Simulation summary

Crystal; Space group; System; Method; G_VRH [GPa]; E_Hill [GPa]
YSc₂N₃; #12; C2/m order with 50% unlike pairs; PET-OMAD-S+D3(BJ) (machine-learned potential); 149.1; 356.0